Simulation summary

Q: What does r2SCAN on r2SCAN+rVV10 geometries give for a surface Zr atom (bonded to 6 O, and to O of the adsorbate; 1.2 Å below the adsorbate-free surface's top heavy atom) beside intact adsorbed AlMe2(OiPr) on hydroxylated (-111) surface of monoclinic ZrO2 with 4.5 bridging OH groups per nm² (adsorption density 0.75 nm⁻²) (remark: a bond of the surface opens)?
A: The net Bader charge of the zirconium atom in the ground state is 2.69 e and the final-state partial charge on Zr from Bader analysis, including the charge of the core hole is 2.72 e.

Task: estimate the DFT (r2SCAN) result for Zr on Mo's site in MoSi2 [I4/mmm].
Answer: Bader charge on Zr 1.17 e, μ(Zr) 0 μB, d_min(Zr-Si) 2.64 angstrom and d_min(Zr-Mo) 3.23 angstrom

Task: estimate the DFT (r2SCAN) result for substitutional zirconium (Zr(Re)) in hexagonal rhenium [P63/mmc, no. 194].
Answer: Bader charge on Zr 1.49 e, μ(Zr) 0 μB, Ω_rel 6.6 Å^3 and d_min(Zr-Re) 2.82 angstrom

Q: What does DFT (r2SCAN) give for La on Hf's site next to interstitial H in HfZrO4 [Pc] (polar orthorhombic phase, Hf and Zr in alternate (001) planes, charge -2, atom: Zr with 7 O at 2.01 to 2.29 Å and 1 H at 2.02 Å, 2.0 Å from the defect)?
A: The net Bader charge on Zr in the ground state is 2.59 e and the change in Zr Bader charge relative to the perfect crystal is -0.08 e.

Task: estimate the DFT (r2SCAN) result for an Zr atom dissolved interstitially in amorphous TiB2 (relaxed from the largest voids, site-averaged) (remark: a learned potential made the glass).
Answer: net Bader charge on Zr in the relaxed resting position 1.50 e, volume enclosed by the zero-flux surfaces around Zr at its equilibrium site 12.7 Å^3, μ(Zr) at the equilibrium site 0 μB and nearest-neighbor distance of Zr in the relaxed structure 2.38 angstrom

Task: estimate the DFT (r2SCAN) result for Zr on Nb's site in Nb2N [P-31m].
Answer: Bader charge on Zr 1.41 e, μ(Zr) 0 μB, Ω_rel 3.1 Å^3 and d_min(Zr-N) 2.21 angstrom

Q: What does DFT (r2SCAN) give for Zr on Nb's site in Nb4N3 [I4/mmm] (the lowest of the inequivalent sites)?
A: The Bader charge on Zr is 1.86 e, the μ(Zr) is 0 μB, the Ω_rel is 2.9 Å^3 and the d_min(Zr-N) is 2.22 angstrom.

Q: What does DFT (r2SCAN) give for an Zr atom dissolved interstitially in amorphous Ni50Ta50 (relaxed from the largest voids, site-averaged) (remark: a learned potential made the glass)?
A: The Zr Bader charge in the transition state for the lowest-barrier migration hop is 1.26 e, the Bader volume of Zr at the transition state of the easiest hop is 13.8 Å^3, the magnetic moment of Zr at the saddle point of the lowest-barrier hop is 0 μB and the first-neighbor distance of Zr at the saddle of the hop with the lowest activation energy is 2.48 angstrom.

Q: What does r2SCAN on r2SCAN+rVV10 geometries give for a Zr atom (bonded to 3 N and 5 C, and to F of the surface) of intact adsorbed ZrCp(NMe2)3 on Si(100)-(2×1) with two F atoms per dimer, one at each end (adsorption density 0.85 nm⁻²) (remark: at best metastable, as a reacted form is lower)?
A: The net Bader charge of the zirconium atom in the ground state is 2.31 e, the final-state partial charge on Zr from Bader analysis, including the charge of the core hole is 2.18 e and the ΔN_Bader of the adsorbate (core-hole state minus ground state, overestimates charge transfer) is 0.17.